Crystal; System; Functional; Remark; E_B of occupied level 2 (numbered from the HOMO, degenerate levels grouped) [eV]; E_B of occupied level 3 (numbered from the HOMO, degenerate levels grouped) [eV]; E_B of occupied level 4 (numbered from the HOMO, degenerate levels grouped) [eV]; E_B of occupied level 5 (numbered from the HOMO, degenerate levels grouped) [eV]; E_B of occupied level 6 (numbered from the HOMO, degenerate levels grouped) [eV]; E_B of occupied level 7 (numbered from the HOMO, degenerate levels grouped) [eV]
gaseous [GaH3]2; name: gallium trihydride dimer; G0W0@ωB97X-D3(BJ)//ωB97X-D3(BJ); not checked against measurements; 11.7; 11.9; 12.0; 14.6; 18.0; 26.4